First-principles data

1. LiYTe2 (I41/amd): PBEsol V/N 28 Å³/atom
2. Pt6GaSb (Fm-3m, #225): r2SCAN+SOC V/N 16 Å³/atom